We ran r²SCAN on O vacancy in the vicinity of the a-SiO₂/a-Hf₀.₅Zr₀.₅O₂ interface (0.3 Å into the amorphous Hf0.5Zr0.5O2 from interface 1, at a site bonded to 1 Si + 1 Zr) (remark: one site in one model; a metastable level in HSE06; the same calculation in HSE06 missed its lab check) and found that its ε(+1/0) − E_VBM, a-Hf₀.₅Zr₀.₅O₂ is 1.76 eV.